According to RPBE, the (110) CoFe7 surface (Im-3m) has a RPBE adsorption energy of O of -0.667 eV. According to RPBE, the (111) Ni2CoTi surface (P4/mmm) (slab: large) has a RPBE adsorption energy of O of -0.98 eV. According to RPBE, Al5CuRh6 (Cmmm) has a RPBE adsorption energy of O of -0.254 eV. At the RPBE level, the (101) MoYC2 surface (Pnma) shows a RPBE adsorption energy of O of -1.93 eV.